DFT-PBEsol run on In4GaP4Sb (space group Imm2), (010) surface, 4.2 Å film finished: E_surf = 0.51 J m-2
hybrid DFT (HSE06) run on Sc4HfN5 (space group Immm), (010) surface, 8.9 Å film (remark: doubtful: it includes the strain energy of another functional's geometry) finished: E_surf = 1.43 J m-2
DFT-PBEsol run on Sc₃PdO (110) (space group Cmcm), 6.4 Å slab finished: E_surf = 1.45 J m-2
r2SCAN+D3(BJ)-ATM run on dititanium carbide (Ti₂C) (space group Pnma), (100) slab, 9.9 Å slab finished: E_surf = 3.04 J m-2
DFT-PBEsol run on BeCdSe₂ (010) (space group Pmc2₁), 7.0 Å slab finished: E_surf = 0.41 J m-2
BLYP run on Rh2WO6 (space group P42/mnm), (001) surface, 13.5 Å film (remark: doubtful: it includes the strain energy of another functional's geometry) finished: E_surf = 1.20 J m-2
DFT-PBEsol run on LuVO₃ perovskite (001), 7.7 Å slab finished: E_surf = 1.59 J m-2
DFT (r2SCAN) run on TaCuZn2 (space group P4/mmm), (110) surface, 7.9 Å film finished: E_surf = 1.90 J m-2